Computed values

With scalar-relativistic r2SCAN, we obtain for the C + I system (two neutral atoms in free space) (lowest-energy electronic solution found) a HOMO level at 0.2 Å separation of -3.38 eV, a HOMO level at 0.25 Å separation of -3.99 eV, a HOMO level at 0.3 Å separation of -3.42 eV, a HOMO level at 0.35 Å separation of -1.97 eV, a HOMO level at 0.4 Å separation of -3.12 eV and a HOMO level at 0.45 Å separation of -3.15 eV.
Calculations on an isolated pair of neutral Li and Ag atoms (lowest electronic state found) with scalar-relativistic r2SCAN yield a HOMO level at 1.4 Å separation of -4.57 eV, a HOMO level at 1.5 Å separation of -4.57 eV, a HOMO level at 1.6 Å separation of -4.55 eV, a HOMO level at 1.8 Å separation of -4.46 eV and a HOMO level at 2 Å separation of -4.35 eV.
With scalar-relativistic r2SCAN, we obtain for the Sc + Ir system (two neutral atoms in free space) (lowest-energy electronic solution found) a HOMO level at 0.7 Å separation of -3.19 eV, a HOMO level at 0.8 Å separation of -3.77 eV, a HOMO level at 0.9 Å separation of -3.80 eV, a HOMO level at 1 Å separation of -3.67 eV, a HOMO level at 1.1 Å separation of -3.53 eV and a HOMO level at 1.2 Å separation of -3.46 eV.
With scalar-relativistic r2SCAN, we obtain for the C + Sb system (two neutral atoms in free space) (lowest-energy electronic solution found) (remark: the basis may hold a barely bound electron too tightly) a HOMO level at 0.15 Å separation of -0.82 eV.
With scalar-relativistic r2SCAN, we obtain for an isolated pair of neutral Kr and Xe atoms (lowest electronic state found) a HOMO level at 2.2 Å separation of -4.62 eV, a HOMO level at 2.4 Å separation of -5.66 eV, a HOMO level at 2.6 Å separation of -6.51 eV, a HOMO level at 2.8 Å separation of -7.15 eV, a HOMO level at 3 Å separation of -7.63 eV and a HOMO level at 3.25 Å separation of -8.03 eV.
Calculations on the Zn + Se system (two neutral atoms in free space) (lowest-energy electronic solution found) with scalar-relativistic r2SCAN yield a HOMO level at 1.2 Å separation of -7.20 eV, a HOMO level at 1.3 Å separation of -6.92 eV, a HOMO level at 1.4 Å separation of -6.68 eV, a HOMO level at 1.5 Å separation of -6.48 eV, a HOMO level at 1.6 Å separation of -6.30 eV and a HOMO level at 1.8 Å separation of -5.99 eV.
With scalar-relativistic r2SCAN, we obtain for the Cl + Pt system (two neutral atoms in free space) (lowest-energy electronic solution found) a HOMO level at 1.3 Å separation of -5.11 eV, a HOMO level at 1.4 Å separation of -5.13 eV, a HOMO level at 1.5 Å separation of -5.23 eV, a HOMO level at 1.6 Å separation of -5.37 eV, a HOMO level at 1.8 Å separation of -5.70 eV and a HOMO level at 2 Å separation of -6.00 eV.
With scalar-relativistic r2SCAN, we obtain for an isolated pair of neutral He and Se atoms (lowest electronic state found) a HOMO level at 1.3 Å separation of -6.46 eV, a HOMO level at 1.4 Å separation of -6.39 eV, a HOMO level at 1.5 Å separation of -6.35 eV, a HOMO level at 1.6 Å separation of -6.33 eV, a HOMO level at 1.8 Å separation of -5.85 eV and a HOMO level at 2 Å separation of -5.86 eV.
Calculations on the Fe + Ge system (two neutral atoms in free space) (lowest-energy electronic solution found) with scalar-relativistic r2SCAN yield a HOMO level at 1.2 Å separation of -4.06 eV, a HOMO level at 1.3 Å separation of -4.24 eV, a HOMO level at 1.4 Å separation of -4.33 eV, a HOMO level at 1.5 Å separation of -4.07 eV, a HOMO level at 1.6 Å separation of -3.97 eV and a HOMO level at 1.8 Å separation of -4.48 eV.
Calculations on the Be + Zn system (two neutral atoms in free space) (lowest-energy electronic solution found) with scalar-relativistic r2SCAN yield a HOMO level at 0.8 Å separation of -5.05 eV, a HOMO level at 0.9 Å separation of -4.88 eV, a HOMO level at 1 Å separation of -4.72 eV, a HOMO level at 1.1 Å separation of -4.79 eV, a HOMO level at 1.2 Å separation of -4.72 eV and a HOMO level at 1.3 Å separation of -4.53 eV.
With scalar-relativistic r2SCAN, we obtain for the Ga + Tc system (two neutral atoms in free space) (lowest-energy electronic solution found) a HOMO level at 0.3 Å separation of -1.36 eV, a HOMO level at 0.35 Å separation of -4.18 eV, a HOMO level at 0.4 Å separation of -4.80 eV, a HOMO level at 0.45 Å separation of -4.15 eV, a HOMO level at 0.5 Å separation of -3.74 eV and a HOMO level at 0.6 Å separation of -4.85 eV.
Calculations on an isolated pair of neutral Cl and K atoms (lowest electronic state found) with scalar-relativistic r2SCAN yield a HOMO level at 0.45 Å separation of -2.02 eV, a HOMO level at 0.5 Å separation of -2.49 eV, a HOMO level at 0.6 Å separation of -3.55 eV, a HOMO level at 0.7 Å separation of -3.84 eV, a HOMO level at 0.8 Å separation of -3.62 eV and a HOMO level at 0.9 Å separation of -2.02 eV.
Calculations on the Ge + Tl system (two neutral atoms in free space) (lowest-energy electronic solution found) with scalar-relativistic r2SCAN yield a HOMO level at 2.4 Å separation of -4.76 eV.
Calculations on the F + Mo system (two neutral atoms in free space) (lowest-energy electronic solution found) with scalar-relativistic r2SCAN yield a HOMO level at 0.5 Å separation of -2.89 eV, a HOMO level at 0.6 Å separation of -3.02 eV, a HOMO level at 0.7 Å separation of -3.23 eV, a HOMO level at 0.8 Å separation of -3.29 eV, a HOMO level at 0.9 Å separation of -3.31 eV and a HOMO level at 1 Å separation of -2.95 eV.
Calculations on a system of two uncharged Kr atoms in free space (lowest-energy electronic solution found) with scalar-relativistic r2SCAN yield a HOMO level at 0.3 Å separation of -5.41 eV, a HOMO level at 0.35 Å separation of -4.89 eV, a HOMO level at 0.4 Å separation of -3.85 eV, a HOMO level at 0.45 Å separation of -4.56 eV, a HOMO level at 0.5 Å separation of -5.25 eV and a HOMO level at 0.6 Å separation of -4.38 eV.
Calculations on the Mg + Rh system (two neutral atoms in free space) (lowest-energy electronic solution found) with scalar-relativistic r2SCAN yield a HOMO level at 1.1 Å separation of -3.22 eV, a HOMO level at 1.2 Å separation of -3.60 eV, a HOMO level at 1.3 Å separation of -4.21 eV, a HOMO level at 1.4 Å separation of -4.54 eV, a HOMO level at 1.5 Å separation of -4.36 eV and a HOMO level at 1.6 Å separation of -4.53 eV.
With scalar-relativistic r2SCAN, we obtain for the Si + Tc system (two neutral atoms in free space) (lowest-energy electronic solution found) a HOMO level at 1.1 Å separation of -3.87 eV, a HOMO level at 1.2 Å separation of -3.54 eV, a HOMO level at 1.3 Å separation of -3.53 eV, a HOMO level at 1.4 Å separation of -3.27 eV, a HOMO level at 1.5 Å separation of -4.06 eV and a HOMO level at 1.6 Å separation of -4.27 eV.
Calculations on the Na + S system (two neutral atoms in free space) (lowest-energy electronic solution found) with scalar-relativistic r2SCAN yield a HOMO level at 0.125 Å separation of -1.98 eV, a HOMO level at 0.15 Å separation of -1.84 eV, a HOMO level at 0.2 Å separation of -4.14 eV, a HOMO level at 0.25 Å separation of -2.75 eV, a HOMO level at 0.3 Å separation of -3.11 eV and a HOMO level at 0.35 Å separation of -4.12 eV.
With scalar-relativistic r2SCAN, we obtain for an isolated pair of neutral In and Xe atoms (lowest electronic state found) a HOMO level at 0.8 Å separation of -3.02 eV, a HOMO level at 0.9 Å separation of -2.25 eV, a HOMO level at 1 Å separation of -2.17 eV, a HOMO level at 1.1 Å separation of -2.35 eV, a HOMO level at 1.2 Å separation of -2.50 eV and a HOMO level at 1.3 Å separation of -2.60 eV.
Calculations on an isolated pair of neutral Ge and Re atoms (lowest electronic state found) with scalar-relativistic r2SCAN yield a HOMO level at 0.8 Å separation of -4.61 eV, a HOMO level at 0.9 Å separation of -4.64 eV, a HOMO level at 1 Å separation of -4.68 eV, a HOMO level at 1.1 Å separation of -4.72 eV, a HOMO level at 1.2 Å separation of -4.30 eV and a HOMO level at 1.3 Å separation of -4.25 eV.
With scalar-relativistic r2SCAN, we obtain for the Be + F system (two neutral atoms in free space) (lowest-energy electronic solution found) a HOMO level at 0.05 Å separation of -4.08 eV, a HOMO level at 0.07 Å separation of -4.58 eV, a HOMO level at 0.1 Å separation of -5.18 eV, a HOMO level at 0.125 Å separation of -5.07 eV, a HOMO level at 0.15 Å separation of -4.54 eV and a HOMO level at 0.2 Å separation of -3.82 eV.
Calculations on the Kr + Pt system (two neutral atoms in free space) (lowest-energy electronic solution found) with scalar-relativistic r2SCAN yield a HOMO level at 2.4 Å separation of -4.48 eV and a HOMO level at 2.6 Å separation of -5.11 eV.
Calculations on the Pd + Hg system (two neutral atoms in free space) (lowest-energy electronic solution found) with scalar-relativistic r2SCAN yield a HOMO level at 1.5 Å separation of -4.26 eV, a HOMO level at 1.6 Å separation of -4.25 eV, a HOMO level at 1.8 Å separation of -4.43 eV, a HOMO level at 2 Å separation of -4.55 eV, a HOMO level at 2.2 Å separation of -4.55 eV and a HOMO level at 2.4 Å separation of -4.49 eV.
With scalar-relativistic r2SCAN, we obtain for the Cr + In system (two neutral atoms in free space) (lowest-energy electronic solution found) a HOMO level at 1.2 Å separation of -4.47 eV, a HOMO level at 1.3 Å separation of -4.47 eV, a HOMO level at 1.4 Å separation of -4.07 eV, a HOMO level at 1.5 Å separation of -3.79 eV, a HOMO level at 1.6 Å separation of -4.09 eV and a HOMO level at 1.8 Å separation of -3.77 eV.